Calculated properties

Formula	Symmetry	System	Functional	Remark	Result
bare (110) surface of rutile TiO2	-	O atom (in C5HF6O2; bonded to C, and to Ti of the surface; one of 2 alike) of reacted hexafluoroacetylacetone (enol) (split into C5HF6O2 (on Ti) and H (on O)), at a coverage of 0.87/nm²	r2SCAN ΔSCF on r2SCAN+rVV10 geometries	its lab check passed, but had no case like this; other products may be lower	O 1s BE (vs. E_vac of the adsorbate-free surface, one-point calibration to experiment) 537.77 eV; EB(O 1s) − EB(substrate O 1s) 1.71 eV; initial-state contribution to the O 1s core-level shift relative to the substrate peak 0.69 eV; O 1s XPS shift due to final-state effects, measured from the substrate's own peak 1.02 eV
a-GaZnO (Ga:Zn = 1:2)	-	O atom (bonded to 1 Ga and 2 Zn at 1.83 to 1.93 Å), defect-free, melt-quenched sample 3	r2SCAN with semicore states	such values missed their lab check; a learned potential made the glass	¹⁷O quadrupolar coupling constant C_Q 4.55 MHz
clean β-Si3N4(0001) surface	-	surface Si atom (bonded to 3 N, and to C of the adsorbate; 0.2 Å below the adsorbate-free surface's top heavy atom) beside reacted SiMe3(NHSiMe3) (split into C5H16NSi2 (on N and Si) and CH3 (on Si)), at a coverage of 0.67/nm²	r2SCAN ΔSCF on r2SCAN+rVV10 geometries	its lab check passed, but had no case like this; the surface is metastable, as it has a lower form; other products may be lower	Si 2p3/2 BE (vs. E_vac of the adsorbate-free surface, one-point calibration to experiment) 106.98 eV; EB(Si 2p3/2) − EB(substrate Si 2p3/2) 0.17 eV; initial-state contribution to the Si 2p3/2 core-level shift relative to the substrate peak 0.12 eV; Si 2p3/2 XPS shift due to final-state effects, measured from the substrate's own peak 0.05 eV
Cu2O	Pn-3m	N on O's site, net spin 2 μB at charge +1 and 1 μB at charge 0	HSE06	such values missed their lab check	0 K emission peak width (FWHM) for capture of a CBM electron by the +1 charge state 0.12 eV